Computed values

| Compound | Space group | System | Theory | Result |
|---|---|---|---|---|
| strontium hafnium zirconium oxide (Sr2HfZrO6) | No. 38 | - | PET-OMat-S (machine-learned potential) | atomic volume 14.4 Å^3/atom |
| calcium zirconium oxide (CaZrO3) | No. 99 | - | PBEsol | conduction-band effective mass 0.65 m_0 |
| Ba2ZrTiO6 | P4mm | on the lattice of Pb2ZrTiO6 | PBEsol | calculated lowest direct band-gap energy E_dir 2.271 eV |
| Ta3Si5C8 | No. 81 | - | rSCAN | electronic density of states near the Fermi level (within about 0.4 eV) 0.344 states/eV per atom |